First-principles data

At the optB88-vdW//rev-vdW-DF2 level, cyclo[C(CO)CHCHCHCH]* on Rh(100) (remark: the same calculation in rev-vdW-DF2 missed its lab check on binding energies) shows a ΔG_ads (harmonic approximation, 200 °C, 10 Pa) of -2.40 eV, a ΔG_ads (harmonic approximation, 300 °C, 10 Pa) of -2.11 eV and a ΔG_ads (harmonic approximation, 400 °C, 10 Pa) of -1.82 eV.
At the RPBE//rev-vdW-DF2 level, SiH3I adsorbed on Si-terminated Mo5Si3(110) (remark: the same calculation in rev-vdW-DF2 missed its lab check on binding energies; some starts fell apart, so it may be short-lived) shows a ΔG_ads (harmonic approximation, 200 °C, 10 Pa) of 0.69 eV, a ΔG_ads (harmonic approximation, 300 °C, 10 Pa) of 0.95 eV and a ΔG_ads (harmonic approximation, 400 °C, 10 Pa) of 1.20 eV.
According to optB88-vdW//rev-vdW-DF2, Ni(PF3)4 adsorbed on the (10-11) facet of Ni2Al3 with Al as the terminating layer (remark: the same calculation in rev-vdW-DF2 missed its lab check on binding energies) has a ΔG_ads (harmonic approximation, 200 °C, 10 Pa) of 0.63 eV, a ΔG_ads (harmonic approximation, 300 °C, 10 Pa) of 0.89 eV and a ΔG_ads (harmonic approximation, 400 °C, 10 Pa) of 1.14 eV.
According to rev-vdW-DF2, C2H2 on the Si-terminated ZrSi2(021) surface (axes c < a < b) (remark: this method missed its lab check on binding energies) has a ΔG_ads (harmonic approximation, 200 °C, 10 Pa) of -1.25 eV, a ΔG_ads (harmonic approximation, 300 °C, 10 Pa) of -0.99 eV and a ΔG_ads (harmonic approximation, 400 °C, 10 Pa) of -0.73 eV.
At the optB88-vdW//rev-vdW-DF2 level, (CH3)3CNH2* on Pt(111) (remark: the same calculation in rev-vdW-DF2 missed its lab check on binding energies) shows a ΔG_ads (harmonic approximation, 200 °C, 10 Pa) of -0.28 eV, a ΔG_ads (harmonic approximation, 300 °C, 10 Pa) of -0.02 eV and a ΔG_ads (harmonic approximation, 400 °C, 10 Pa) of 0.24 eV.
According to rev-vdW-DF2, Al(Me-amd)(CH3)2 on NiAl(110) terminated by both Al and Ni (Me-amd: N,N'-dimethylacetamidinate) (remark: this method missed its lab check on binding energies) has a ΔG_ads (harmonic approximation, 200 °C, 10 Pa) of 0.29 eV.
At the optB88-vdW//rev-vdW-DF2 level, TiCpCl3 adsorbed on Si/Ti-terminated Ti5Si3(0001) (remark: the same calculation in rev-vdW-DF2 missed its lab check on binding energies; the program warned about an electronic state) shows a ΔG_ads (harmonic approximation, 200 °C, 10 Pa) of -1.15 eV, a ΔG_ads (harmonic approximation, 300 °C, 10 Pa) of -0.86 eV and a ΔG_ads (harmonic approximation, 400 °C, 10 Pa) of -0.58 eV.
At the optB88-vdW//rev-vdW-DF2 level, CHCCCH adsorbed on Ir(100) (remark: the same calculation in rev-vdW-DF2 missed its lab check on binding energies) shows a ΔG_ads (harmonic approximation, 200 °C, 10 Pa) of -3.46 eV, a ΔG_ads (harmonic approximation, 300 °C, 10 Pa) of -3.17 eV and a ΔG_ads (harmonic approximation, 400 °C, 10 Pa) of -2.88 eV.
At the optB88-vdW//rev-vdW-DF2 level, Al(C2H5)2(acac) adsorbed on Al/Cu-terminated η2-CuAl(001) (axes b < c < a) (acac: acetylacetonate) (remark: the same calculation in rev-vdW-DF2 missed its lab check on binding energies) shows a ΔG_ads (harmonic approximation, 200 °C, 10 Pa) of -0.90 eV, a ΔG_ads (harmonic approximation, 300 °C, 10 Pa) of -0.56 eV and a ΔG_ads (harmonic approximation, 400 °C, 10 Pa) of -0.22 eV.
At the rev-vdW-DF2 level, Al(C2H5)F2 adsorbed on RuAl(110) exposing both Al and Ru atoms (remark: this method missed its lab check on binding energies) shows a ΔG_ads (harmonic approximation, 200 °C, 10 Pa) of -0.44 eV, a ΔG_ads (harmonic approximation, 300 °C, 10 Pa) of -0.15 eV and a ΔG_ads (harmonic approximation, 400 °C, 10 Pa) of 0.14 eV.
At the r²SCAN+rVV10//rev-vdW-DF2 level, CH3NCH2* on Al-terminated D0₂₃ (tI16) ZrAl3(110) (remark: the same calculation in rev-vdW-DF2 missed its lab check on binding energies) shows a ΔG_ads (harmonic approximation, 200 °C, 10 Pa) of -0.31 eV, a ΔG_ads (harmonic approximation, 300 °C, 10 Pa) of -0.03 eV and a ΔG_ads (harmonic approximation, 400 °C, 10 Pa) of 0.25 eV.
According to r²SCAN+rVV10//rev-vdW-DF2, AlH2(dmap) adsorbed on Al/Cu-terminated θ-CuAl2(101) (dmap: 1-dimethylamino-2-propoxide) (remark: the same calculation in rev-vdW-DF2 missed its lab check on binding energies; a bond is so stretched that an adsorbate may be little more than its pieces) has a ΔG_ads (harmonic approximation, 200 °C, 10 Pa) of -0.84 eV, a ΔG_ads (harmonic approximation, 300 °C, 10 Pa) of -0.55 eV and a ΔG_ads (harmonic approximation, 400 °C, 10 Pa) of -0.27 eV.